First-principles data

Within PBEsol+SOC, SrRuIrSe6 (P312) is found to have a DOS within ~0.2 eV of EF of 0.476 states/eV per atom. Within r2SCAN+SOC, the zirconium aluminum carbide Zr2AlC (#194) (with the lattice vectors of Ta2AlC) is found to have a DOS within ~0.2 eV of EF of 0.546 states/eV per atom. YZnIn5 intermetallic (#123) was studied in DFT (PBEsol), where its DOS within ~0.2 eV of EF equals 0.404 states/eV per atom. YAu5 intermetallic (#216) was studied in optPBE-vdW, where its DOS within ~0.2 eV of EF equals 0.568 states/eV per atom. Within DFT-LDA, Ta3W (Pm-3n) is found to have a DOS within ~0.2 eV of EF of 1.179 states/eV per atom. Ta2Co (I4/mcm) (+2% biaxial strain in the (110) plane) was studied in r2SCAN+SOC (remark: doubtful: the average over energy may be far from the value at the Fermi level itself, and can even change the other way), where its DOS within ~0.2 eV of EF equals 0.857 states/eV per atom. Within rev-vdW-DF2, NbRu2In intermetallic (#225) (with the lattice vectors of HfRu2In) is found to have a DOS within ~0.2 eV of EF of 0.129 states/eV per atom. Within r2SCAN meta-GGA, LaNi4Zn intermetallic (#65) (with the lattice vectors of LaPd4Zn) is found to have a DOS within ~0.2 eV of EF of 0.793 states/eV per atom. Within MS0, Co2Cu2Al intermetallic (#139) is found to have a DOS within ~0.2 eV of EF of 0.261 states/eV per atom, a near-EF spin polarization of 28.16 % and a maximum local spin moment of 1.447 Bohr magnetons. the magnesium indium nitride Mg2InN (#194) was studied in HSE06 hybrid DFT, where its DOS within ~0.2 eV of EF equals 0.188 states/eV per atom. MgY2Ag intermetallic (#99) was studied in WC, where its DOS within ~0.2 eV of EF equals 1.272 states/eV per atom and its mean magnitude of the group velocity on the Fermi surface equals 2.417 10⁵ m/s. Zr2GeN (#194) was studied in rev-vdW-DF2, where its DOS within ~0.2 eV of EF equals 0.422 states/eV per atom.